compound  symmetry  case  theory  result
CrNb<sub>3</sub>Zr<sub>2</sub>N<sub>6</sub>  P3m1  alternating spin-up and spin-down (0001) planes  HSE03  density of states N(E) averaged over approximately E<sub>F</sub> ± 0.4 eV 0.325 states/eV per atom; maximum local spin moment 2.418 Bohr magnetons
Mg5Zr4  I4/mmm  -2% biaxial strain in the (110) plane  hybrid DFT (HSE06)  volume 22.3 Å3/atom